Computed values

crystal; space group; theory; unit-cell parameter a [Å]; unit cell dimension c [Å]; crystal density [g cm⁻³]; mean NN distance [Å]
GeSi2C2; R3m, no. 160; PBEsol; 3.206; 41.68; 4.103; 1.960